LAK on r²SCAN geometries predicts that an O atom (bonded to 1 In, 2 Ga and 1 Zn; 2.88 Å from the defect) at interstitial H (charge -1; as a hydroxyl; nearest metals Ga at 2.2 Å, Ga at 2.3 Å, Ga at 2.6 Å, Zn at 2.7 Å and Ga at 2.8 Å) in amorphous InGaZnO4 (cooled at 270 K/ps) (remark: such values missed their lab check; a learned potential made the glass; metals trap two of the electrons, and in HSE06 such forms are almost never as stable as charge +1; includes a lasting rearrangement of the glass) has a ¹⁷O C_Q of -3.20 MHz.
ωB97X-D3(BJ) predicts that gaseous Ir(C5Me5) (name: (pentamethylcyclopentadienyl)iridium) (remark: a ground state's spin is unsure) has a shortest Ir–C bond length (central atom to ligand) of 2.092 angstrom and a maximum centre-to-ligand Ir–C distance of 2.308 angstrom.